## porous organosilica glass (SiCOH) with Me/Si = 2/3 (simulation cell: Si27C18O45H54), reaction Si-CH3 + H2 → Si-H + CH4 of one molecule with one Si-CH3 bond, at one 1.83 Å bond picked for a low product, with the attacked Si bonded to 3 O and 1 C, and the leaving C to 3 H and 1 Si at angles of 110°, 110° and 111° to the bond, with the molecule beside it, before it reacts
r²SCAN+rVV10 results
remark: the glass is a bond-switching model
Si–C distance for the scissile bond (attacked to departing atom): 1.83 Å
distance between the attacked Si and the attacking H of the molecule: 3.86 Å
distance d(H–H) between the molecule's attacking atom and the atom being transferred: 0.74 Å
distance d(C–H) between the leaving and transferred atoms: 4.09 Å

## hydrogenated amorphous silicon carbon nitride (SiCN:H) with 39 at.% H (model composition Si36N22C28H54), reaction Si-C + HCl → Si-Cl + H-C of one molecule with one Si-C bond, product state for one representative 1.87 Å Si–C bond, attacked Si initially coordinated by 1 N and 3 C, leaving C by 2 H and 2 Si at 105°, 113° and 117° to that bond
r²SCAN+rVV10 results
remark: the glass is a bond-switching model
Si–C distance for the scissile bond (attacked to departing atom): 3.47 Å
Si–Cl_mol distance at the attacked Si: 2.08 Å
Cl(molecule)–H(transferred) distance: 2.70 Å
distance d(C–H) between the leaving and transferred atoms: 1.09 Å

## hydrogenated amorphous silicon carbide (SiC:H) with 42% H (modelled as Si40C44H60), reaction Si-C + H2 → Si-H + H-C of one molecule with one Si-C bond, at one 1.97 Å bond picked for a low transition state, with the attacked Si bonded to 3 C and 1 Si, and the leaving C to 2 H and 2 Si at angles of 103°, 110° and 130° to the bond, with the molecule beside it, before it reacts
r²SCAN+rVV10 results
remark: the glass is a bond-switching model
Si–C distance for the scissile bond (attacked to departing atom): 1.96 Å
distance between the attacked Si and the attacking H of the molecule: 2.37 Å
distance d(H–H) between the molecule's attacking atom and the atom being transferred: 0.75 Å
distance d(C–H) between the leaving and transferred atoms: 2.69 Å

## hydrogen-free a-SiOC containing 9 at.% carbon (Si42C10O64 cell), reaction Si-C + NH3 → Si-NH2 + H-C of one molecule with one Si-C bond, at one 1.89 Å bond picked as typical, with the attacked Si bonded to 3 O and 1 C, and the leaving C to 4 Si at angles of 107°, 114° and 117° to the bond, with the molecule beside it, before it reacts
r²SCAN+rVV10 results
remark: the glass is a bond-switching model; other bonds change too
Si–C distance for the scissile bond (attacked to departing atom): 1.87 Å
Si–N_mol distance at the attacked Si: 3.08 Å
N(molecule)–H(transferred) distance: 1.02 Å
distance d(C–H) between the leaving and transferred atoms: 3.30 Å